Computed values

According to r2SCAN+D3(BJ), a (100) slab of SrMg₂PtSi (No. 107) (4.4 Å film) has an electron work function of 2.41 eV.
At the MN12-SX level, Cr₂B (No. 140) shows an electronic density of states near the Fermi level (within about 0.4 eV) of 0.381 states/eV per atom.
At the MS-PBEl level, a (010)-cut slab of Sc₄FeGa (about 12 Å thick (on the ordered crystal's own axes), with Mg for the outermost Sc) shows a computed bandgap energy of 0.00 eV.
At the DFT (LDA) level, a (0001) slab of VSn₂ (No. 181) (12.1 Å film) (remark: doubtful) shows an electron work function of 4.41 eV.
At the GW (G₀W₀@r2SCAN) level, Mg3Cd2HgTe6 (Cm) shows a computed largest energy gap near the Fermi level of 1.907 eV and a computed HOMO-LUMO energy gap ΔEHL of 1.907 eV.
At the DFT-r2SCAN level, the Zr_In[0] defect in Zr₂AgIn (No. 139) (32-atom cell) shows an avg. 1NN radial relaxation around the defect (+ outward, − inward) of 0.003 Å and a maximum host-atom displacement of 0.016 Å.
At the PET-MAD-S 1.6 (machine-learned potential) level, the V_N[0] defect (next to 2 Al, 2 In and 2 Sc) in Sc₄In₂AlN₇ (No. 12) (42-atom cell, from the pure elements) shows an energy of formation of 2.31 eV.
At the PET-OMat-S (machine-learned potential) level, the Si_Ti defect in cubic Laves phase TiCr₂ (1 in 8) shows an energy of substitution of 0.10 eV.